Compound	System	Theory	Remark	Result
OSG (SiCOH) with a Si-CH₂-Si to Si-O-Si ratio of 1:3 (Si₃₂C₁₆O₄₈H₃₂ cell)	one HF molecule, single-cell bottleneck in a ring containing 9 silicon, 1 carbon and 8 oxygen atoms, center-to-nearest-atom distance 2.17 Å in the pristine glass, closest approach 1.57 Å between H and O	r2SCAN+rVV10	not checked against measurements; the glass is a bond-switching model	barrier to permeation (highest point of the easiest path through the glass, relative to the free gas) -0.04 eV; barrier to diffusion (highest point of the easiest path through the glass, relative to the lowest site) 0.55 eV; zero-point correction to the barrier to permeation 0.09 eV
organosilicate glass (SiCOH) with one methyl group to each Si (modelled as Si22C22O33H66)	one Ne atom	PBE0-D3(BJ) on r2SCAN+rVV10 geometries	not checked against measurements; the glass is a bond-switching model; in some cells the gas only turns or shifts at the saddle, or what the saddle joins is unconfirmed, or the barrier is only a lower bound for its path, or one of the path's saddles is unconfirmed, so the barrier may be too low	barrier to permeation (highest point of the easiest path through the glass, relative to the free gas, median over 5 cells) 0.21 eV; barrier to diffusion (highest point of the easiest path through the glass, relative to the lowest site, median over 5 cells) 0.29 eV
non-crystalline SiOCN with 11 atom % H (represented by Si₄₀O₄₀N₁₈C₁₀H₁₄)	one CO molecule, single-cell bottleneck in a ring containing 7 silicon, 2 nitrogen and 5 oxygen atoms, center-to-nearest-atom distance 1.76 Å in the pristine glass, closest approach 2.35 Å between C and O	rev-vdW-DF2 on r2SCAN+rVV10 geometries	not checked against measurements; the glass is a bond-switching model; for the intact gas, which may also react with the glass	barrier to permeation (highest point of the easiest path through the glass, relative to the free gas) 2.03 eV; barrier to diffusion (highest point of the easiest path through the glass, relative to the lowest site) 2.40 eV
amorphous Si₃₆F₈O₆₈ representing fluorosilicate glass (SiOF) with 7 at.% F	one NO molecule, at the bottleneck of one simulation cell, in a ring of 7 Si and 7 O, centered 2.09 Å from the nearest atom of the unperturbed glass, shortest O–O contact 2.61 Å	r2SCAN on r2SCAN+rVV10 geometries	not checked against measurements; the glass is a bond-switching model; the search can miss sites where the gas takes an electron or reacts	barrier to permeation (highest point of the easiest path through the glass, relative to the free gas) 0.64 eV; barrier to diffusion (highest point of the easiest path through the glass, relative to the lowest site) 0.69 eV
glassy Si₄O₅N₂	one H2 molecule, single-cell bottleneck in a ring containing 7 silicon, 1 nitrogen and 6 oxygen atoms, center-to-nearest-atom distance 1.79 Å in the pristine glass, closest approach 2.20 Å between H and O	r2SCAN+rVV10	not checked against measurements; a learned potential made the glass	barrier to permeation (highest point of the easiest path through the glass, relative to the free gas) 0.85 eV; barrier to diffusion (highest point of the easiest path through the glass, relative to the lowest site) 0.96 eV; zero-point correction to the barrier to permeation 0.13 eV
Si₄₀O₇₀ model of amorphous SiOₓ with x = 1.75	one Ar atom, single-cell bottleneck in a ring containing 7 silicon and 6 oxygen atoms, center-to-nearest-atom distance 2.44 Å in the pristine glass, closest approach 2.71 Å between Ar and O	r2SCAN+rVV10	not checked against measurements; the glass is a bond-switching model	barrier to permeation (highest point of the easiest path through the glass, relative to the free gas) 0.63 eV; barrier to diffusion (highest point of the easiest path through the glass, relative to the lowest site) 0.89 eV; zero-point correction to the barrier to permeation 0.02 eV
glassy Ta₂O₅	one He atom, single-cell bottleneck in a ring containing 6 tantalum and 6 oxygen atoms, center-to-nearest-atom distance 1.83 Å in the pristine glass, closest approach 2.04 Å between He and O	rev-vdW-DF2 on r2SCAN+rVV10 geometries	not checked against measurements; a learned potential made the glass	barrier to permeation (highest point of the easiest path through the glass, relative to the free gas) 1.06 eV; barrier to diffusion (highest point of the easiest path through the glass, relative to the lowest site) 1.14 eV
amorphous hydrogenated silicon carbonitride (a-SiCN:H) containing 39 at.% hydrogen (Si₃₆N₂₂C₂₈H₅₄ model)	one He atom	rev-vdW-DF2 on r2SCAN+rVV10 geometries	not checked against measurements; the glass is a bond-switching model	barrier to permeation (highest point of the easiest path through the glass, relative to the free gas, median over 5 cells) 0.13 eV; barrier to diffusion (highest point of the easiest path through the glass, relative to the lowest site, median over 5 cells) 0.17 eV
porous low-k organosilicate glass (SiCOH) with two methyl groups per three Si atoms (simulated as Si₂₇C₁₈O₄₅H₅₄)	one triplet O2 molecule, diffusion bottleneck in a single cell, its center 2.62 Å from the closest atom of the guest-free glass, closest contact d(O–H) = 2.75 Å	PBE0-D3(BJ) on r2SCAN+rVV10 geometries	not checked against measurements; the glass is a bond-switching model; the search can miss sites where the gas takes an electron or reacts; a lower path may be missing; the top is approximate, as no saddle converged	barrier to permeation (highest point of the easiest path through the glass, relative to the free gas) -0.14 eV; barrier to diffusion (highest point of the easiest path through the glass, relative to the lowest site) 0.03 eV
Si₄₄N₆₂H₂₆ model of a-SiN:H with 20% hydrogen content	one triplet O2 molecule, bottleneck site of one supercell, within a ring formed by 7 Si and 7 N atoms, centred 1.27 Å from the closest atom of the undistorted network, shortest contact O···H = 1.76 Å	r2SCAN on r2SCAN+rVV10 geometries	not checked against measurements; the glass is a bond-switching model; the search can miss sites where the gas takes an electron or reacts; for the intact gas, which may also react with the glass; the gas is partly an ion, which semilocal DFT favours; some of the gas's spin passes to the glass	barrier to permeation (highest point of the easiest path through the glass, relative to the free gas) 4.19 eV; barrier to diffusion (highest point of the easiest path through the glass, relative to the lowest site) 3.81 eV
amorphous TiO2	one H2 molecule, at one cell's bottleneck, in a ring of 5 Ti and 5 O atoms, centred 1.64 Å from the nearest atom of the undisturbed glass, closest contact H to O 1.85 Å	r2SCAN+rVV10	not checked against measurements; a learned potential made the glass; for the intact gas, which may also react with the glass; a lower path may be missing	barrier to permeation (highest point of the easiest path through the glass, relative to the free gas) 1.72 eV; barrier to diffusion (highest point of the easiest path through the glass, relative to the lowest site) 1.71 eV; zero-point correction to the barrier to permeation 0.20 eV
standard-density a-SiO₂ network prepared by the bond-switch technique	one He atom, single-cell bottleneck in a ring containing 9 silicon and 9 oxygen atoms, center-to-nearest-atom distance 2.1 Å in the pristine glass, closest approach 2.32 Å between He and O	r2SCAN on r2SCAN+rVV10 geometries	the same calculation in r2SCAN+rVV10 missed its lab check on average over such films; the glass is a bond-switching model	barrier to permeation (highest point of the easiest path through the glass, relative to the free gas) 0.30 eV; barrier to diffusion (highest point of the easiest path through the glass, relative to the lowest site) 0.31 eV
glassy Ga₂O₃	one H2 molecule, single-cell bottleneck in a ring containing 4 gallium and 4 oxygen atoms, center-to-nearest-atom distance 1.56 Å in the pristine glass, closest approach 1.94 Å between H and O	r2SCAN on r2SCAN+rVV10 geometries	not checked against measurements; a learned potential made the glass; for the intact gas, which may also react with the glass	barrier to permeation (highest point of the easiest path through the glass, relative to the free gas) 1.97 eV; barrier to diffusion (highest point of the easiest path through the glass, relative to the lowest site) 1.81 eV
amorphous hydrogenated carbon (a-C:H) containing 36 at.% hydrogen (C₉₆H₅₄ model)	one Ne atom, at the bottleneck of one cell, 21-membered C ring, centered 1.44 Å from the nearest atom of the unperturbed glass, shortest contact Ne–H 1.91 Å	r2SCAN+rVV10	not checked against measurements; the glass is a bond-switching model	barrier to permeation (highest point of the easiest path through the glass, relative to the free gas) 0.68 eV; barrier to diffusion (highest point of the easiest path through the glass, relative to the lowest site) 0.83 eV; zero-point correction to the barrier to permeation 0.03 eV
organosilicate glass (SiCOH) with one methyl group to three Si (modelled as Si30C10O55H30)	one H2O molecule, at one cell's bottleneck, centred 0.85 Å from the nearest atom of the undisturbed glass, closest contact H to O 1.95 Å	r2SCAN on r2SCAN+rVV10 geometries	not checked against measurements; the glass is a bond-switching model; a lower path may be missing	barrier to permeation (highest point of the easiest path through the glass, relative to the free gas) 0.18 eV; barrier to diffusion (highest point of the easiest path through the glass, relative to the lowest site) 0.53 eV
glassy HfSiO₄	one H2 molecule, single-cell bottleneck in a ring containing 3 hafnium, 4 silicon and 7 oxygen atoms, center-to-nearest-atom distance 1.95 Å in the pristine glass, closest approach 2.09 Å between H and O	r2SCAN on r2SCAN+rVV10 geometries	not checked against measurements; a learned potential made the glass	barrier to permeation (highest point of the easiest path through the glass, relative to the free gas) 0.84 eV; barrier to diffusion (highest point of the easiest path through the glass, relative to the lowest site) 1.01 eV
amorphous SiO₂ with one OH group per six Si atoms (Si₃₆O₇₅H₆ model)	one HF molecule, single-cell bottleneck in a ring containing 9 silicon and 9 oxygen atoms, center-to-nearest-atom distance 2.14 Å in the pristine glass, closest approach 1.54 Å between H and O	rev-vdW-DF2 on r2SCAN+rVV10 geometries	not checked against measurements; the glass is a bond-switching model	barrier to permeation (highest point of the easiest path through the glass, relative to the free gas) 0.43 eV; barrier to diffusion (highest point of the easiest path through the glass, relative to the lowest site) 0.91 eV
amorphous SiBCN with 8% H (modelled as Si28B24N54C8H10)	one Ne atom	PBE0-D3(BJ) on r2SCAN+rVV10 geometries	not checked against measurements; the glass is a bond-switching model; in some cells the top is approximate, as no saddle converged	barrier to permeation (highest point of the easiest path through the glass, relative to the free gas, median over 5 cells) 0.48 eV; barrier to diffusion (highest point of the easiest path through the glass, relative to the lowest site, median over 5 cells) 0.55 eV
glassy Al₂SiO₅	one H2 molecule, single-cell bottleneck in a ring containing 3 aluminum, 3 silicon and 6 oxygen atoms, center-to-nearest-atom distance 1.82 Å in the pristine glass, closest approach 2.24 Å between H and O	r2SCAN on r2SCAN+rVV10 geometries	not checked against measurements; a learned potential made the glass; bonds of the glass change	barrier to permeation (highest point of the easiest path through the glass, relative to the free gas) 1.20 eV; barrier to diffusion (highest point of the easiest path through the glass, relative to the lowest site) 1.29 eV
amorphous sp²-bonded BN	one Kr atom, at one cell's bottleneck, in a ring of 6 B and 6 N atoms, centred 1.77 Å from the nearest atom of the undisturbed glass, closest contact Kr to B 2.45 Å	r2SCAN on r2SCAN+rVV10 geometries	not checked against measurements; the glass is a bond-switching model	barrier to permeation (highest point of the easiest path through the glass, relative to the free gas) 6.31 eV; barrier to diffusion (highest point of the easiest path through the glass, relative to the lowest site) 6.40 eV
H-free a-SiO_xC_y with 9 at.% C (cell composition Si₄₂C₁₀O₆₄)	one Ar atom, single-cell bottleneck in a ring containing 9 silicon and 9 oxygen atoms, center-to-nearest-atom distance 2.46 Å in the pristine glass, closest approach 2.61 Å between Ar and O	r2SCAN on r2SCAN+rVV10 geometries	not checked against measurements; the glass is a bond-switching model	barrier to permeation (highest point of the easiest path through the glass, relative to the free gas) 0.74 eV; barrier to diffusion (highest point of the easiest path through the glass, relative to the lowest site) 0.83 eV
glassy Zr₂Al₂O₇	one He atom, bottleneck of one simulation cell, ring of 2 Al + 2 Zr + 4 O, centred 1.34 Å from the closest atom of the pristine glass, closest contact He···Al 1.83 Å	r2SCAN+rVV10	not checked against measurements; a learned potential made the glass; bonds of the glass change	barrier to permeation (highest point of the easiest path through the glass, relative to the free gas) 1.88 eV; barrier to diffusion (highest point of the easiest path through the glass, relative to the lowest site) 1.68 eV; zero-point correction to the barrier to permeation 0.09 eV
Si₃₂P₄O₇₄ supercell representing PSG with Si/P = 8	one H2 molecule, single-cell bottleneck in a ring containing 9 silicon, 1 phosphorus and 10 oxygen atoms, center-to-nearest-atom distance 2.13 Å in the pristine glass, closest approach 2.35 Å between H and O	rev-vdW-DF2 on r2SCAN+rVV10 geometries	not checked against measurements; the glass is a bond-switching model	barrier to permeation (highest point of the easiest path through the glass, relative to the free gas) 0.33 eV; barrier to diffusion (highest point of the easiest path through the glass, relative to the lowest site) 0.44 eV
glassy InGaZnO₄	one H2 molecule, single-cell bottleneck in a ring containing 3 gallium, 1 indium and 4 oxygen atoms, center-to-nearest-atom distance 1.88 Å in the pristine glass, closest approach 1.95 Å between H and O	r2SCAN on r2SCAN+rVV10 geometries	not checked against measurements; a learned potential made the glass; for the intact gas, which may also react with the glass	barrier to permeation (highest point of the easiest path through the glass, relative to the free gas) 1.78 eV; barrier to diffusion (highest point of the easiest path through the glass, relative to the lowest site) 1.75 eV
glassy Si₃N₄	one Ne atom, single-cell bottleneck in a ring containing 5 silicon and 5 nitrogen atoms, center-to-nearest-atom distance 1.69 Å in the pristine glass, closest approach 2.07 Å between Ne and N	r2SCAN+rVV10	not checked against measurements; a learned potential made the glass	barrier to permeation (highest point of the easiest path through the glass, relative to the free gas) 4.06 eV; barrier to diffusion (highest point of the easiest path through the glass, relative to the lowest site) 3.54 eV; zero-point correction to the barrier to permeation 0.06 eV
hydrogenated amorphous silicon carbide (a-SiC:H, 42 at.% H, Si₄₀C₄₄H₆₀ cell)	one H2 molecule	PBE0-D3(BJ) on r2SCAN+rVV10 geometries	not checked against measurements; the glass is a bond-switching model	barrier to permeation (highest point of the easiest path through the glass, relative to the free gas, median over 5 cells) 0.62 eV; barrier to diffusion (highest point of the easiest path through the glass, relative to the lowest site, median over 5 cells) 0.76 eV
B/P co-doped amorphous silica (3 B and 2 P per 14 Si, Si₂₈B₆P₄O₇₅ supercell)	one CO molecule, migration bottleneck in a single cell, within a ring of 5 Si, 1 B, 1 P and 7 O, nearest atom of the unperturbed glass 2.03 Å from the center, C–O the shortest contact at 2.41 Å	r2SCAN+rVV10	not checked against measurements; the glass is a bond-switching model	barrier to permeation (highest point of the easiest path through the glass, relative to the free gas) 0.69 eV; barrier to diffusion (highest point of the easiest path through the glass, relative to the lowest site) 0.94 eV; zero-point correction to the barrier to permeation 0.05 eV
glassy Si₂N₂O	one triplet O2 molecule	PBE0-D3(BJ) on r2SCAN+rVV10 geometries	not checked against measurements; a learned potential made the glass; the search can miss sites where the gas takes an electron or reacts; for the intact gas, which may also react with the glass; in some cells the gas is partly an ion, which semilocal DFT favours, or the gas reacts beyond the saddle, or another electronic state may be lower, or some of the gas's spin passes to the glass	barrier to permeation (highest point of the easiest path through the glass, relative to the free gas, median over 5 cells) 3.73 eV; barrier to diffusion (highest point of the easiest path through the glass, relative to the lowest site, median over 5 cells) 3.23 eV
glassy HfO₂	one Ar atom	rev-vdW-DF2 on r2SCAN+rVV10 geometries	not checked against measurements; a learned potential made the glass; in some cells a lower path may be missing	barrier to permeation (highest point of the easiest path through the glass, relative to the free gas, median over 5 cells) 5.27 eV; barrier to diffusion (highest point of the easiest path through the glass, relative to the lowest site, median over 5 cells) 3.53 eV
amorphous hydrogenated silicon carbonitride (a-SiCN:H) containing 21 at.% hydrogen (Si₄₆N₃₂C₂₆H₂₈ model)	one Ne atom, at the bottleneck window of one cell, a ring made up of 6 Si, 3 C and 3 N, centered 1.47 Å from the nearest atom of the guest-free glass, shortest contact r(Ne···H) = 1.87 Å	r2SCAN on r2SCAN+rVV10 geometries	not checked against measurements; the glass is a bond-switching model	barrier to permeation (highest point of the easiest path through the glass, relative to the free gas) 2.06 eV; barrier to diffusion (highest point of the easiest path through the glass, relative to the lowest site) 2.07 eV
glassy Nb₂O₅	one Ne atom	rev-vdW-DF2 on r2SCAN+rVV10 geometries	not checked against measurements; a learned potential made the glass; in some cells the top is approximate, as no saddle converged	barrier to permeation (highest point of the easiest path through the glass, relative to the free gas, median over 5 cells) 0.95 eV; barrier to diffusion (highest point of the easiest path through the glass, relative to the lowest site, median over 5 cells) 1.05 eV